Calculated properties

DD-PBE0 on HSE06 geometries predicts that an interstitial Mn atom (Mn_i) in silicon (Si) (charge +2, spin 5/2, about Td symmetry, nucleus: Si with 4 Si at 2.35 to 2.36 Å, 5.96 Å from the atom with the most spin, mean of 12 alike) (remark: the isotropic part lacks core polarization) has an isotropic ²⁹Si hyperfine coupling a of -0.43 MHz and an axial ²⁹Si hyperfine coupling b (A∥ = a + 2b) of -0.23 MHz.